Simulation summary

cubic cadmium sulphide (F-43m), (111)-plane biaxial strain: -2.25%, cell clamped out of plane; GLLB-SC; hole conductivity effective mass (directional harmonic mean): 0.393 m_e [lab value: unstrained CdS (wurtzite, zincblende): hole mass 0.8 m_e (300 K)]